Compound & System & Method & Remark & Mean phonon scattering rate at 2 THz due solely to defect-induced IFC changes [ns⁻¹] & Mean phonon scattering rate at 3 THz due solely to defect-induced IFC changes [ns⁻¹] & Mean phonon scattering rate at 4 THz due solely to defect-induced IFC changes [ns⁻¹] & Mean phonon scattering rate at 6 THz due solely to defect-induced IFC changes [ns⁻¹] & Mean phonon scattering rate at 8 THz due solely to defect-induced IFC changes [ns⁻¹] & Mean phonon scattering rate at 12 THz due solely to defect-induced IFC changes [ns⁻¹] \\
\hline
4H-silicon carbide & Nb incorporated on the C sublattice (NbC), 4H, C(k) site, q = +2, 1 unpaired e⁻, off-center Nb, no phonon-carrier scattering, n_def = 1×10²⁰ cm⁻³ & r²SCAN + T-matrix and Boltzmann transport & this method missed its lab check on dopants that give free carriers; the defect's scattering is probably a little low; leaves out scattering by the defect's spin or reorientation & 0.30 & 1.6 & 5.5 & 62 & 210 & 210 \\